Calculated properties

DFT-LDA predicts that Ga2MgSe4 (P-42m, tetragonal) has a formation energy per atom of -0.73 eV atom⁻¹. r²SCAN gives SnSrCs2Te4 (I-42m, tetragonal) a formation energy per atom of -1.14 eV atom⁻¹. PET-OMat-S (machine-learned potential) gives Ga3B3As4Sb2 (P3m1, trigonal) a formation energy per atom of 0.16 eV atom⁻¹. PET-OMAD-S (machine-learned potential) predicts that SnSi6C7 (R3m, rhombohedral) has a formation energy per atom of -0.04 eV atom⁻¹. HSE gives Ag4HfMg (Cmmm, orthorhombic) a formation energy per atom of -0.08 eV atom⁻¹. HSE gives HgCdMg2Te4 (P3m1, trigonal) a formation energy per atom of -0.74 eV atom⁻¹. optB86b-vdW gives AlInPSb (R3m, rhombohedral) (remark: doubtful: it includes the strain energy of another functional's geometry) a formation energy per atom of -0.15 eV atom⁻¹. SCAN+rVV10 predicts that MoHfSe2Te2 (P-3m1, trigonal) has a formation energy per atom of -0.75 eV atom⁻¹. DFT-LDA gives CuWS4 (P2/c) (remark: doubtful: it includes the strain energy of another functional's geometry) a formation energy per atom of -0.39 eV atom⁻¹. PBEsol+SOC gives Ga3P2As (P3m1, trigonal) (remark: doubtful: it includes the strain energy of another functional's geometry) a formation energy per atom of -0.36 eV atom⁻¹. GGA-PBEsol predicts that TaMoW2 (Fm-3m) has a formation energy per atom of -0.08 eV atom⁻¹. vdW-DF3-opt1 predicts that CdGeN2 (I-42d) has a formation energy per atom of -0.10 eV atom⁻¹.